chalcopyrite ZnGeAs₂, rhodium substitutional on zinc, site fraction 1/8
functional: PET-OMAD-S+D3(BJ) (machine-learned potential)
substitutional energy: 0.88 eV

beta-W-type Nb₃In, vanadium substitutional on indium, site fraction 1/8
functional: DFT-PBEsol
substitutional energy: -0.29 eV

Nb2 Se3 Te1 [P-6m2], arsenic substitutional on tellurium, site fraction 1/6
functional: PET-OMat-S (machine-learned potential)
remark: doubtful: it includes the strain energy of another functional's geometry
substitutional energy: 0.66 eV

Ag3 Bi1 Se4 [Pmn2₁], chlorine substitutional on selenium (site 1 of 3), site fraction 1/16
functional: DFT-PBEsol
substitutional energy: -1.15 eV

galena (PbS) [Fm-3m], I substituting for S, 1 in 16
functional: DFT-HSE06
remark: doubtful: it includes the strain energy of another functional's geometry
substitutional energy: 1.17 eV

HfPt3Se5Te3 [P3m1], Sb substituting for Se (site 4 of 5), 1 in 15
functional: rev-vdW-DF2
remark: doubtful: it includes the strain energy of another functional's geometry
substitutional energy: 0.19 eV

Br1 O1 Yb1 [P4/nmm], chlorine substitutional on bromine, site fraction 1/8
functional: rVV10
substitutional energy: -0.32 eV

Ca2 O7 Ru2 [I4₁/amd], selenium substitutional on oxygen (next to 4 Ca), site fraction 1/28
functional: DFT-PBEsol
substitutional energy: 4.59 eV

C3 Nb2 V2 [R3m], nitrogen substitutional on carbon (site 1 of 3), site fraction 1/12
functional: MACE-MPA-0 (machine-learned potential)
substitutional energy: -0.84 eV

Al3 Pt2 [P-3m1], lithium substitutional on platinum, site fraction 1/12
functional: DFT-PBEsol
substitutional energy: 2.32 eV

Al1 Ga5 P6 [Pmm2], nitrogen substitutional on phosphorus (site 1 of 4), site fraction 1/12
functional: DFT (LDA)
remark: doubtful: it includes the strain energy of another functional's geometry
substitutional energy: -0.33 eV

Ni6 Si4 Zr1 [P-6m2], aluminum substitutional on silicon (6-fold site), site fraction 1/12
functional: DFT (LDA)
remark: doubtful: it includes the strain energy of another functional's geometry
substitutional energy: 0.34 eV

TaMo3Se7Te [P3m1], P substituting for Te, 1 in 4
functional: rVV10
remark: doubtful: the cells may differ in a second way, such as a distortion that only some of them made, so their differences needn't come from the stated change
substitutional energy: 0.32 eV

Al7 As5 N2 [Cm], selenium substitutional on arsenic (site 3 of 3), site fraction 1/10
functional: DFT-PBEsol
remark: doubtful: it relaxed to a cell whose proportions differ from the given one's by over 8%
substitutional energy: -0.46 eV

Sn1 Ta1 Ti2 [P4₂/mmc], hafnium substitutional on titanium, site fraction 1/16
functional: DFT-PBEsol
substitutional energy: 0.17 eV

hexagonal perovskite BaNiO₃, cadmium substitutional on nickel, site fraction 1/6
functional: r²SCAN+rVV10
substitutional energy: 3.58 eV